{"formula": "IrSi2", "sg": "Fm-3m", "xc": "DFT-PBEsol", "energy of formation [eV per atom]": -0.55}
{"formula": "InPt2Ca2", "sg": "C2/c, monoclinic", "case": "+1.5% biaxial strain in the (100) plane", "xc": "hybrid DFT (HSE06)", "volume [Å³ per atom]": 23.2}